DFT results

formula; space group; case; theory; remark; energy relative to the P2/m ordering [meV/atom]
ScInN2; P4/mmm; -; DFT-LDA; doubtful: it includes the strain energy of another functional's geometry; 27.94
monoclinic Hf2ZrC3 (hafnium zirconium carbide); C2/m, no. 12; -; revTPSS; doubtful: it includes the strain energy of another functional's geometry; -1.179
monoclinic intermetallic NbW2Mo; C2/m, no. 12; C2/m ordered phase, 67% dissimilar pairs; SCAN; doubtful: it includes the strain energy of another functional's geometry; -0.046
BiSbTe3; P21/m; -; r2SCAN+rVV10; doubtful: it includes the strain energy of another functional's geometry; -0.905
Sn2S3Se; P21/m; -; HSEsol; doubtful: it includes the strain energy of another functional's geometry; -1.050